adsorbate-free Mo(110), surface Mo atom (bonded to 10 Mo, and to W and Cl of the adsorbate; 0.1 Å above the adsorbate-free surface's top heavy atom; one of 2 alike) beside reacted WOCl4 (split into Cl3OW (on Mo) and Cl (on Mo)), surface concentration Γ = 0.89 nm⁻² by RPBE ΔSCF on r2SCAN+rVV10 geometries (remark: its lab check passed, but had no case like this; other products may be lower) → Mo 3d5/2 core-level binding energy (CLBE, Fermi-level reference, aligned to one measured peak) 227.63 eV, Mo 3d5/2 BE shift from the substrate signal -0.27 eV